Calculated properties

## Rb₂SeF₄Br₂ (I4/mmm)
DFT-PBEsol results
static dielectric constant: 8

## stannite-type copper zinc germanium sulfide, -1.5% (001) biaxial strain
GLLB-SC results
theoretical smallest direct gap: 1.661 eV
measured: unstrained Cu2ZnGeS4 (stannite, I-42m): band gap 2.25 eV (300 K, direct)

## KGaGe (P6₃/mmc)
PET-MAD-S 1.6+D3(BJ) (machine-learned potential) results
elastic constant C44: 15.93 GPa
Poisson's ratio (Hill average): 0.187
longitudinal speed of sound in a polycrystal: 4.306 km/s
transverse speed of sound in a polycrystal: 2.672 km/s
elastic Debye temperature: 292.2 K

## HfRuNiAl (F4̄3m)
DFT-PBEsol results
remark: without LO-TO splitting
highest zone-center phonon: 285 cm⁻¹